Calculated properties

Task: estimate the r²SCAN result for Li2CaI4 (Cmmm).
Answer: ρ 3.973 g cm⁻³, average nearest-neighbor distance ⟨dNN⟩ 3.088 angstrom, lattice parameter along the a axis 8.662 angstrom, b-axis length 12.35 angstrom, unit-cell parameter c 4.391 angstrom and avg. NN distance at the Ca site (6 neighbors) 3.109 angstrom

Q: What does r²SCAN give for SrZrAu2 (No. 123)?
A: The ρ is 10.11 g cm⁻³, the average nearest-neighbor distance ⟨dNN⟩ is 3.027 angstrom, the lattice parameter along the a axis is 3.550 angstrom, the unit-cell parameter c is 7.465 angstrom and the avg. NN distance at the Au site (5 neighbors) is 2.917 angstrom.

Task: estimate the rVV10 result for SbNTe (No. 14).
Answer: ρ 4.224 g cm⁻³, average nearest-neighbor distance ⟨dNN⟩ 2.241 angstrom, lattice parameter along the a axis 8.758 angstrom, b-axis length 4.809 angstrom, unit-cell parameter c 9.933 angstrom and ∠(a, c) of the conventional cell 98.16 degrees

Q: What does HSE give for SrGe4Se5 (No. 71)?
A: The ρ is 5.317 g cm⁻³, the average nearest-neighbor distance ⟨dNN⟩ is 2.795 angstrom, the lattice parameter along the a axis is 4.060 angstrom, the b-axis length is 5.782 angstrom, the unit-cell parameter c is 20.57 angstrom and the avg. NN distance at the Ge site (6 neighbors) is 2.864 angstrom.

Q: What does r²SCAN give for CaAgSi3 (No. 107)?
A: The ρ is 4.121 g cm⁻³, the average nearest-neighbor distance ⟨dNN⟩ is 2.630 angstrom, the lattice parameter along the a axis is 4.278 angstrom, the unit-cell parameter c is 10.23 angstrom and the avg. NN distance at the Ag site (5 neighbors) is 2.539 angstrom.

Q: What does r²SCAN give for Cs4RbAgO2Te (No. 123)?
A: The ρ is 4.276 g cm⁻³, the average nearest-neighbor distance ⟨dNN⟩ is 2.751 angstrom, the lattice parameter along the a axis is 5.976 angstrom, the unit-cell parameter c is 9.619 angstrom, the mean Cs–neighbor distance (2 nearest neighbors) is 2.998 angstrom and the mean Rb–neighbor distance (2 nearest neighbors) is 2.793 angstrom.

Task: estimate the GGA-PBEsol result for Ba2Sr2Li3AgAs4 (No. 44).
Answer: ρ 4.892 g cm⁻³, average nearest-neighbor distance ⟨dNN⟩ 2.827 angstrom, lattice parameter along the a axis 4.521 angstrom, b-axis length 16.89 angstrom, unit-cell parameter c 7.808 angstrom and mean Ba–neighbor distance (12 nearest neighbors) 3.369 angstrom

Q: What does r²SCAN give for KRbLaYTeS3 (No. 6)?
A: The ρ is 3.857 g cm⁻³, the average nearest-neighbor distance ⟨dNN⟩ is 2.957 angstrom, the lattice parameter along the a axis is 7.412 angstrom, the b-axis length is 4.293 angstrom, the unit-cell parameter c is 8.285 angstrom and the ∠(a, c) of the conventional cell is 109.8 degrees.